First-principles data

Q: What does WC give for a trigonal Hf1 N3 Zr2(101̄0) slab in P3̄m1, #164 (thickness t = 5.6 Å) (remark: doubtful: it includes the strain energy of another functional's geometry)?
A: The surface energy is 2.90 J/m2.

Task: estimate the PBEsol result for a trigonal Co1 Cu1 Sn2(112̄0) slab in P3̄m1, #164 (thickness t = 6.0 Å).
Answer: density of states within about 0.2 eV of the Fermi level 0.702 states/eV per atom

Task: estimate the PBE result for Al2InGa3N6 in C2/m.
Answer: longitudinal speed of sound in a polycrystal 7.529 km/s, transverse speed of sound in a polycrystal 4.279 km/s and elastic Debye temperature 659.5 K

Q: What does PBE give for rhombohedral C4 Hf1 Nb2 V1 in R3m, #160?
A: The density of states within about 0.2 eV of the Fermi level is 0.419 states/eV per atom.